DFT results

crystal  space group  case  theory  remark  net magnetic moment μ [μ_B/atom]  experimental value
Mn5NiSnGe  Amm2  -1% uniaxial strain along [001]  DFT-r2SCAN  -  1.90  -
AuFeMnO4  #62  -  PBE+U  -  1.14  -
MnSb2Si  #156  +1.5% biaxial strain in the (0001) plane  DFT-PBE  -  0.87  -
FeHSe2  #58  +0.8% biaxial strain in the (001) plane  PW91  -  0.24  -
Al4FeHgSe8  #216  +2.25% biaxial strain in the (001) plane  DFT-PBE  -  0.29  -
InNi2O6Sb  #146  -  DFT-PBEsol  -  0.00  -
FeIr3Sn4  #146  -  DFT-r2SCAN  not the ground state  0.21  -
CoNiO6Sr2  #123  -2.4% biaxial strain in the (100) plane  DFT-PBEsol  -  0.35  -
alpha-Fe  -  +1.5% biaxial strain in the (111) plane  DFT-PBEsol  -  2.14  unstrained Fe (Im-3m): saturation moment per atom 2.219 μB (0 K)
FeNi  #12  +0.75% biaxial strain in the (100) plane  DFT (LDA)  -  1.63  unstrained Fe0.5Ni0.5 (alloy, Fm-3m): saturation moment per atom 1.56 μB (single crystal, 300 K, disordered, volume magnetization)
CdMnO2  R3m  -  DFT-PBE  not the ground state  1.22  -
Pr2NiTiO6  Fm-3m  -  PBEsol+U  -  0.60  -